First-principles data

formula  space group  system  functional  result  observed
ordered PbHf0.5Zr0.5O3  No. 123  -  LDA  E_form -2.84 eV/atom  -
InS (indium monosulfide)  -  isolated sheet  PBEsol  conduction-band effective mass 0.24 mₑ  -
GaMn3  No. 223  uniaxial strain ε = +1% along [111]  PBEsol  net magnetization 0.23 Bohr magnetons per atom  unstrained GaMn3 (tetragonal D0_22, I4/mmm): saturation moment per atom = 0.25 μB (approximate value)
Bi6Te5Se  P3m1  -  LDA  E_form -0.20 eV/atom  -